## Pt$_3$Mn (P6$_3$/mmc, No. 194)
r²SCAN results
density: 17.65 g/cm³
energy above competing phases: 72 meV/atom
cohesive energy: 5.51 eV/atom
states at Fermi level: 0.83 per eV per atom

## Ni$_8$H (Fm$\bar{3}$m, No. 225)
r²SCAN results
density: 9.05 g/cm³
energy above competing phases: 29 meV/atom
cohesive energy: 4.37 eV/atom
states at Fermi level: 1.29 per eV per atom

## half-Heusler SnPtMg
r²SCAN results
density: 8.99 g/cm³
energy above competing phases: -35 meV/atom
cohesive energy: 4.28 eV/atom
states at Fermi level: 0.41 per eV per atom

## Li2PdPt2O7 (C2/m)
r²SCAN results
density: 7.79 g/cm³
cohesive energy: 4.18 eV/atom

## MnYCaH$_6$ (F$\bar{4}$3m, No. 216)
PBE results
density: 3.74 g/cm³
energy above competing phases: -48 meV/atom
cohesive energy: 3.16 eV/atom

## MnWO5 (P-1)
r²SCAN+U results
density: 7.22 g/cm³
energy above competing phases: 68 meV/atom

## Mn$_2$Cl$_5$ (C2/c, No. 15)
r²SCAN results
density: 2.89 g/cm³
energy above competing phases: 68 meV/atom
cohesive energy: 3.25 eV/atom

## lead hexafluorozirconate (Cmme, No. 67)
PBE results
density: 5.82 g/cm³
energy above competing phases: -28 meV/atom
cohesive energy: 5.25 eV/atom
measured: density 5.9 g/cm³

## SnCaF$_6$ (R$\bar{3}$, No. 148)
r²SCAN+rVV10 results
density: 3.78 g/cm³
energy above competing phases: -71 meV/atom
cohesive energy: 4.73 eV/atom

## Nb$_2$Mn$_5$O$_{12}$ (R$\bar{3}$, No. 148)
r²SCAN results
density: 5.25 g/cm³
cohesive energy: 5.68 eV/atom

## Rh$_3$OsYb$_2$B$_4$ (C2, No. 5), NSP calculation
r²SCAN results
density: 10.29 g/cm³
cohesive energy: 6.01 eV/atom
states at Fermi level: 0.646 per eV per atom

## rhombohedral trinickel carbide
r²SCAN results
density: 8.15 g/cm³
energy above competing phases: 76 meV/atom
cohesive energy: 5.32 eV/atom
states at Fermi level: 0.67 per eV per atom
measured: Ni3C (trigonal, R-3c): density 7.957 g/cm³

## Hg$_3$CsCl$_5$ (I4mm, No. 107)
r²SCAN+rVV10 results
density: 5.85 g/cm³
energy above competing phases: 45 meV/atom
cohesive energy: 2.18 eV/atom

## Rb3PbSc2O4 (P1)
r²SCAN+rVV10 results
density: 3.99 g/cm³
energy above competing phases: 98 meV/atom
cohesive energy: 4.92 eV/atom

## CrLiRbO$_4$ (P31c, No. 159)
r²SCAN+U results
density: 3.02 g/cm³
energy above competing phases: -11 meV/atom

## hexagonal lithium strontium orthophosphate
r²SCAN results
density: 3.47 g/cm³
energy above competing phases: 41 meV/atom
cohesive energy: 5.49 eV/atom

## BiMnO3 (Pnma)
r²SCAN+U results
density: 8.50 g/cm³
energy above competing phases: 30 meV/atom
measured: BiMnO3 (perovskite): density 8.43 g/cm³ (from unit-cell volume)

## VP2S6 (Fdd2)
r²SCAN+rVV10 results
density: 2.77 g/cm³
cohesive energy: 3.85 eV/atom

## olivine-type Mn$_2$SiS$_4$ (Pnma, No. 62)
r²SCAN results
density: 3.21 g/cm³
energy above competing phases: -5 meV/atom
cohesive energy: 4.25 eV/atom
measured: Mn2SiS4 (phase not stated): density 3.157 g/cm³ (single crystal, orthorhombic, X-ray density)

## TcVO$_4$ (I4$_1$md, No. 109)
r²SCAN+U results
density: 5.62 g/cm³
energy above competing phases: -11 meV/atom
states at Fermi level: 0.05 per eV per atom

## AlScCu$_2$S$_4$ (I$\bar{4}$, No. 82)
r²SCAN results
density: 3.47 g/cm³
energy above competing phases: 81 meV/atom
cohesive energy: 4.55 eV/atom

## PdCl2 (Imma)
r²SCAN+rVV10 results
density: 4.46 g/cm³
energy above competing phases: 76 meV/atom
cohesive energy: 2.99 eV/atom
measured: PdCl2 (orthorhombic, Pnnm): density 4 g/cm³ (291 K); PdCl2 (phase not stated): cohesive energy 2.83 eV per atom (heats of formation)

## RuNaO$_3$ (Fd$\bar{3}$m, No. 227)
r²SCAN results
density: 4.45 g/cm³
energy above competing phases: 74 meV/atom
cohesive energy: 4.51 eV/atom

## ScYSe$_3$ (Pnma, No. 62)
r²SCAN+rVV10 results
density: 5.14 g/cm³
energy above competing phases: 6 meV/atom
cohesive energy: 5.41 eV/atom

## CrLi$_2$Cl$_2$F$_2$ (Fdd2, No. 43)
r²SCAN+U results
density: 2.59 g/cm³
energy above competing phases: 57 meV/atom

## Sr2CrVN5 (Cc)
r²SCAN results
density: 4.35 g/cm³
energy above competing phases: 62 meV/atom
cohesive energy: 5.00 eV/atom

## Be$_3$CrSc$_2$ (R$\bar{3}$m, No. 166)
r²SCAN results
density: 3.29 g/cm³
energy above competing phases: 167 meV/atom
cohesive energy: 3.83 eV/atom
states at Fermi level: 0.59 per eV per atom

## iron triiodide (R$\bar{3}$, No. 148)
r²SCAN+U+rVV10 results
density: 5.14 g/cm³
energy above competing phases: 60 meV/atom

## FeNiSr$_2$N$_2$ (P4$_2$/mnm, No. 136)
r²SCAN results
density: 5.12 g/cm³
energy above competing phases: 54 meV/atom
cohesive energy: 4.35 eV/atom
states at Fermi level: 0.23 per eV per atom

## VCo$_3$Li$_2$O$_8$ (R$\bar{3}$m, No. 166)
r²SCAN+U results
density: 4.78 g/cm³
energy above competing phases: 63 meV/atom

## SrCoO3 (P42/mnm)
r²SCAN+U results
density: 5.66 g/cm³
energy above competing phases: 57 meV/atom
states at Fermi level: 0.23 per eV per atom
measured: SrCoO3 (perovskite, Pm-3m): density 5.605 g/cm³ (from unit-cell volume)

## thiogallate-type cadmium aluminum selenide
PBE results
density: 4.28 g/cm³
energy above competing phases: -22 meV/atom
cohesive energy: 3.40 eV/atom
measured: density 4.54 g/cm³ (tetragonal, chalcopyrite type, calculated from X-ray cell)